[r2SCAN+rVV10] PSG with a 1:8 P:Si atomic ratio (modeled as Si32P4O74), reaction P=O + H2 → P(H)-OH of one molecule with one P=O bond, at one 1.46 Å bond picked for a low transition state, with the attacked P bonded to 4 O, and the double bond's O to 1 P, in the product (remark: the glass is a bond-switching model): distance from the attacked P to the double bond's O = 1.70 Å, distance from the attacked P to the molecule's attacking H = 1.40 Å, distance from the molecule's attacking H to the transferred H = 2.18 Å, distance from the double bond's O to the transferred H = 0.97 Å